DFT results

Q: What does RPA@r²SCAN give for SnPtPd2 (space group P4/mmm)?
A: The Pt3Sn–Pd3Sn mixing energy (Pm-3m endmembers as reference) is -20.56 meV per atom.

Q: What does revTPSS give for Sn2PtPd5 (space group I4/mmm) (remark: doubtful: it includes the strain energy of another functional's geometry)?
A: The Pt3Sn–Pd3Sn mixing energy (Pm-3m endmembers as reference) is -9.232 meV per atom.